DFT results

Q: What does r2SCAN meta-GGA give for C solute at the 52.2° asymmetric Σ75 (3 -4 0)/(2 -11 10) boundary in RuAl (CsCl structure) (lowest arrangement found, 1.5 solute atoms per nm²) (remark: not checked against measurements)?
A: The average segregation energy per impurity atom with respect to its preferred site in bulk RuAl (negative = favourable) is -1.50 eV.